DFT results

Task: estimate the LDA result for NaIn2I3 [Immm] (-3% biaxial strain in the (010) plane).
Answer: strain energy 13.08 meV/atom and average in-plane normal stress (+ tensile, − compressive) -2.158 GPa